RPBE gives interstitial H at the Σ9 (221)[1-10] symmetric tilt grain boundary in CsCl-type NiAl (one solute atom per 0.74 nm²) (remark: not checked against measurements) a lowest segregation energy relative to an interstitial site in bulk NiAl (negative = favored) of -0.52 eV.